Zn4SSePo2 (#121) by PET-MAD-S 1.6 (machine-learned potential) => shear modulus (Hill average) 23.66 GPa, Young's modulus (Hill average) 61.65 GPa, elastic constant C11 71.44 GPa, elastic constant C12 42.59 GPa, elastic constant C13 41.85 GPa, elastic constant C33 74.12 GPa
BaRhIrSn2 (#119) by PET-OMat-S (machine-learned potential) => shear modulus (Hill average) 28.27 GPa, Young's modulus (Hill average) 72.94 GPa, elastic constant C11 106.8 GPa, elastic constant C12 39.07 GPa, elastic constant C13 43.63 GPa, elastic constant C33 66.84 GPa
spinel CdAl2O4 (Fd-3m) by DFT-r2SCAN => shear modulus (Hill average) 71.55 GPa, Young's modulus (Hill average) 191.3 GPa, elastic constant C11 249.2 GPa, elastic constant C12 169.2 GPa, elastic constant C44 105.6 GPa, Poisson's ratio (Hill average) 0.337
Sb6Se4S2Te3 (#2) by PET-OMat-S+D3(BJ) (machine-learned potential) (remark: doubtful: it relaxed to a cell whose proportions differ from the given one's by over 8%) => shear modulus (Hill average) 17.69 GPa, Young's modulus (Hill average) 45.44 GPa, highest zone-centre vibration of the computed cell 217.4 cm⁻¹, Poisson's ratio (Hill average) 0.284
TiMo3N4 (P63/mmc) by SevenNet-l3i5 (machine-learned potential) => shear modulus (Hill average) 117.4 GPa, Young's modulus (Hill average) 313.8 GPa, elastic constant C11 437.7 GPa, elastic constant C12 254.5 GPa, elastic constant C13 215.0 GPa, elastic constant C33 654.3 GPa
WRu2Ga (P4/mmm) by PET-OMAD-S (machine-learned potential) => shear modulus (Hill average) 104.0 GPa, Young's modulus (Hill average) 276.0 GPa, elastic constant C11 355.6 GPa, elastic constant C12 232.2 GPa, elastic constant C13 224.5 GPa, elastic constant C33 328.4 GPa
Mn2PdPtTe8 (#12) by PET-OMat-S (machine-learned potential) => shear modulus (Hill average) 18.27 GPa, Young's modulus (Hill average) 47.99 GPa, highest zone-centre vibration of the computed cell 218.2 cm⁻¹, energy of mixing from MnPdTe4 and MnPtTe4 in the P2/m structure -0.412 meV/atom, Poisson's ratio (Hill average) 0.313, longitudinal speed of sound in a polycrystal 2.958 km/s
MgZn3Se2Te2 (Cm) by DFT-PBEsol => shear modulus (Hill average) 20.83 GPa, Young's modulus (Hill average) 54.95 GPa, Poisson's ratio (Hill average) 0.319
Pt3Au (#221) by EAM (force field) => shear modulus (Hill average) 47.35 GPa, Young's modulus (Hill average) 130.2 GPa, energy of mixing from Pt and Au in the Fm-3m structure 65.53 meV/atom, Poisson's ratio (Hill average) 0.375, longitudinal speed of sound in a polycrystal 3.429 km/s, transverse speed of sound in a polycrystal 1.534 km/s
Ga4Al3N7 (Cm) by PET-OMat-S (machine-learned potential) => shear modulus (Hill average) 114.5 GPa, Young's modulus (Hill average) 282.9 GPa, Poisson's ratio (Hill average) 0.235, Vickers hardness (empirical estimate) 17.30 GPa
CoPt8 (I4/mmm) by PET-OMat-S (machine-learned potential) => shear modulus (Hill average) 65.62 GPa, Young's modulus (Hill average) 179.4 GPa, elastic constant C11 325.4 GPa, elastic constant C12 154.6 GPa, elastic constant C13 197.6 GPa, elastic constant C33 280.1 GPa
GdNiAl (#189) by SevenNet-0 (machine-learned potential) => shear modulus (Hill average) 21.98 GPa, Young's modulus (Hill average) 61.06 GPa, elastic constant C11 118.1 GPa, elastic constant C12 70.90 GPa, elastic constant C13 84.94 GPa, elastic constant C33 107.2 GPa